First-principles data

| Crystal | Symmetry | Case | Theory | Result |
|---|---|---|---|---|
| GeS2 | Fdd2, orthorhombic | Br substitutional on S (BrS) (site 1 of 3), 1 in 24 | r2SCAN meta-GGA | lattice constant a 11.84 Å; lattice constant b 23.04 Å; lattice constant c 7.073 Å; mean distance from the doped site to its 2 nearest neighbours 2.760 Å; change in volume per atom -4.290 % |
| Fe4IrCoSi2 | P-4m2 | Al substituting for Si, 1 in 8 | DFT (PBEsol) | lattice constant a 3.997 Å; lattice constant c 5.659 Å; mean distance from the doped site to its 14 nearest neighbours 2.627 Å; change in volume per atom 0.507 % |